Calculated properties

r2SCAN+rVV10 gives Er₂MgSe₄ spinel a V/N of 27.1 Å3/atom.

HSE06 hybrid DFT gives Se₁₂Te₁₇ [P1] a calculated smallest direct gap of 1.02 eV.

r2SCAN meta-GGA predicts that MnNdO₄ [P2₁/c] has a Wulff-shape surface energy Σγ_hkl A_hkl/ΣA_hkl of 0.67 J m-2, a fractional area of the dominant set of symmetry-equivalent faces on the Wulff polyhedron of 46 %, a flatness of the equilibrium crystal habit of 1.09, an equilibrium crystal shape (ECS) elongation of 1.48, a Wulff shape sphericity Ψ of 0.862 and an E_form (5 nm NP) of -2.517 eV per atom.

r2SCAN+rVV10 gives the (001) surface of MgInBr3 [Pnma] a specific surface energy of 0.18 J m-2.

r2SCAN+rVV10 predicts that the (102) surface of Ta5W3 [P4/mmm] has a work function of 4.22 eV.

r2SCAN meta-GGA predicts that NaO₅RbSmTa [P4/nmm] has a crystal density of 6.35 g/cm^3 and a formation energy with respect to competing phases of -32 meV atom⁻¹.

r2SCAN+rVV10 predicts that Pd₅Sr [P6/mmm] has an equilibrium crystal shape (ECS) elongation of 1.11, a flatness of the equilibrium crystal habit of 1, a fractional area of the dominant set of symmetry-equivalent faces on the Wulff polyhedron of 27 %, a Wulff-shape surface energy Σγ_hkl A_hkl/ΣA_hkl of 1.656 J m-2, an E_form (5 nm NP) of -0.129 eV per atom and a Wulff shape sphericity Ψ of 0.98.

r2SCAN meta-GGA gives interstitial B in ScZr3N4 [Pm-3m] (remark: with one N atom pushed out of its site, sensitive to the k-mesh) an Eb of one added B atom of -3.77 eV.

PBE0 gives Ca₃F₄₀SrTi₈ [Cm] a formation energy from the elements of -3.71 eV per atom.

r2SCAN+U gives MnO₆SnTe [P321] a crystal density of 6.10 g/cm^3 and a formation energy with respect to competing phases of -8 meV atom⁻¹.

r2SCAN+rVV10, against HSE06's band edges predicts that a zinc interstitial defect in C₂CuN₃ [Cmcm] has a donor ionisation energy (EC − ED) of 1.72 eV, an acceptor energy level EA measured from the top of the valence band of 3.38 eV and a deepest defect level measured from the nearest band edge of 1.68 eV.

an optimally tuned hybrid (PBE-based, with a spin-orbit correction) predicts that Se₄SnSr₂ [Ama2] has a calculated energy difference ΔEg between the smallest direct and fundamental band gaps using the optimally tuned (OT) hybrid of 0.00 eV.

r2SCAN+rVV10 predicts that K₂PtTe₂ [Immm] has a formation energy from the elements of -0.93 eV per atom.

r2SCAN meta-GGA predicts that GaLaNi [P2₁/c] has a net magnetic moment μ of 0.00 μ_B/atom.

DFT (PBEsol) gives HfSc [P6̄m2] a bulk elastic modulus of 84 GPa.

a learned potential, on slabs that it relaxed and DFT didn't predicts that NiC₈O₂N₆H₁₂S₂ [P2₁/c] has an area-weighted surface energy of the Wulff shape (MLIP-relaxed slabs, no DFT relaxation) of 0.20 J m-2, a surface area share of the dominant form in the equilibrium morphology (slabs relaxed by ML potential, not DFT) of 37 %, a flatness of the Wulff polyhedron based on surface slabs relaxed only with a machine-learned force field of 1.33, a Wulff shape elongation (MLIP-relaxed slabs, no DFT relaxation) of 1.03 and a sphericity of the equilibrium crystal shape from slabs relaxed with a machine-learning potential rather than DFT of 0.89.

r2SCAN meta-GGA predicts that a neutral oxygen monovacancy in double perovskite NiO₆Sr₂W [I4/m] (O-rich) has an energy of formation of 5.57 eV.

r2SCAN+D4 predicts that Bi₂BrO₄Sm [P4/mmm] has a bulk elastic modulus of 75 GPa.

r2SCAN+rVV10 gives BCs₂H₄ [P2₁/m] a crystal density of 2.27 g/cm^3, a formation energy with respect to competing phases of 28 meV atom⁻¹, an E_coh of 2.84 eV per atom and a D(EF) of 0.17 per eV per atom.

r2SCAN+rVV10 predicts that In₃Rh [P4₂/mnm] has a bulk elastic modulus of 93 GPa.

r2SCAN meta-GGA predicts that a fluorine interstitial defect in NiRuS₄ [P2₁/c] has an Eb of one added F atom of -0.68 eV, an effective volume of one added fluorine atom of 13.1 Å^3 and a change in total magnetic moment of the cell on adding one F atom of 1 Bohr magnetons.

r2SCAN meta-GGA predicts that MgNb2Al4 [I4/mmm] has a bulk elastic modulus of 110 GPa.

DFT-LDA gives HfZr2N [Cmc21] a formation energy from the elements of -1.11 eV per atom.

r2SCAN+rVV10 gives YAgSn [P63mc] a formation energy from the elements of -0.69 eV per atom.